Simulation summary

At the r²SCAN+rVV10 level, SnRb₂Cl₄F₂ (C2/m, No. 12) shows a chlorine 3p occupation number per atom of 5.5, a centre of gravity of the occupied Cl 3p states with respect to the top of the valence band of -1.17 eV, a fluorine 2p occupation number per atom of 5.6 and a centre of gravity of the occupied F 2p states with respect to the top of the valence band of -2.57 eV.

At the r²SCAN+rVV10 level, Ca3MgN2 (C2/m) shows a nitrogen 2p occupation number per atom of 4.9 and an occupied N 2p band centre relative to EF of -2.38 eV.

At the r²SCAN+rVV10 level, U₂Cs₅S₄AtCl₈ (Immm, No. 71) shows a cesium 5p occupation number per atom of 6.0, a centre of gravity of the occupied Cs 5p states with respect to the top of the valence band of -8.07 eV, a uranium 6d occupation number per atom of 2.3, a uranium 5f occupation number per atom of 2.8, a centre of gravity of the occupied U 5f states with respect to the top of the valence band of -0.88 eV and a sulfur 3p occupation number per atom of 4.2.

According to DFT-r2SCAN, Ga₂Er (P6/mmm, No. 191) has an erbium 5d occupation number per atom of 2.0, an occupied Er 5d band centre relative to EF of -2.21 eV, a gallium 4s occupation number per atom of 0.9, an occupied Ga 4s band centre relative to EF of -7.41 eV, a gallium 4p occupation number per atom of 2.4 and an occupied Ga 4p band centre relative to EF of -3.02 eV.

According to DFT-r2SCAN, BiBa₃O₆ (P2₁/c, No. 14) has a barium 5p occupation number per atom of 5.9, an occupied Ba 5p band centre relative to EF of -10.43 eV, a bismuth 6s occupation number per atom of 1.0, an occupied Bi 6s band centre relative to EF of -7.75 eV, a bismuth 6p occupation number per atom of 1.1 and an occupied Bi 6p band centre relative to EF of -3.16 eV.

At the r²SCAN+rVV10 level, TiBaTl₂S₄ (Pmn2₁, No. 31) shows a thallium 6s occupation number per atom of 1.8, a centre of gravity of the occupied Tl 6s states with respect to the top of the valence band of -4.18 eV, a thallium 6p occupation number per atom of 1.1, a barium 5p occupation number per atom of 6.0, a centre of gravity of the occupied Ba 5p states with respect to the top of the valence band of -12.55 eV and a titanium 3d occupation number per atom of 2.6.

According to DFT-r2SCAN, NiZr₃N (Cmcm, No. 63) has a zirconium 4d occupation number per atom of 2.9, an occupied Zr 4d band centre relative to EF of -2.20 eV, a nickel 3d occupation number per atom of 8.8, an occupied Ni 3d band centre relative to EF of -2.34 eV, a nitrogen 2p occupation number per atom of 4.1 and an occupied N 2p band centre relative to EF of -4.77 eV.

According to DFT-r2SCAN, Cu₂MgAs₂ (I4/mmm, No. 139) has a copper 3d occupation number per atom of 9.7, an occupied Cu 3d band centre relative to EF of -3.36 eV, an arsenic 4s occupation number per atom of 1.8, an occupied As 4s band centre relative to EF of -11.32 eV, an arsenic 4p occupation number per atom of 4.2 and an occupied As 4p band centre relative to EF of -3.86 eV.

According to DFT-r2SCAN, SnCoMn (Pmmn, No. 59) has a manganese 3d occupation number per atom of 5.7, an occupied Mn 3d band centre relative to EF of -2.78 eV, a cobalt 3d occupation number per atom of 8.0, an occupied Co 3d band centre relative to EF of -2.01 eV, a tin 5s occupation number per atom of 1.5 and an occupied Sn 5s band centre relative to EF of -8.18 eV.

According to r²SCAN+rVV10, PtRbCsTe₂ (Imm2, No. 44) has a cesium 5p occupation number per atom of 6.0, a centre of gravity of the occupied Cs 5p states with respect to the top of the valence band of -8.98 eV, a rubidium 4p occupation number per atom of 6.0, a centre of gravity of the occupied Rb 4p states with respect to the top of the valence band of -11.85 eV, a platinum 5d occupation number per atom of 9.1 and a centre of gravity of the occupied Pt 5d states with respect to the top of the valence band of -2.49 eV.

According to DFT-r2SCAN, Ga₂RhRuLa (I4̄m2, No. 119) has a lanthanum 5d occupation number per atom of 1.9, an occupied La 5d band centre relative to EF of -2.80 eV, a lanthanum 4f occupation number per atom of 0.2, an occupied La 4f band centre relative to EF of -1.80 eV, a ruthenium 4d occupation number per atom of 7.5 and an occupied Ru 4d band centre relative to EF of -1.95 eV.

At the DFT-r2SCAN level, NiSrPN (P4/nmm, No. 129) shows a nickel 3d occupation number per atom of 8.9, an occupied Ni 3d band centre relative to EF of -2.56 eV, a phosphorus 3p occupation number per atom of 3.3, an occupied P 3p band centre relative to EF of -5.19 eV, a nitrogen 2p occupation number per atom of 4.4 and an occupied N 2p band centre relative to EF of -3.51 eV.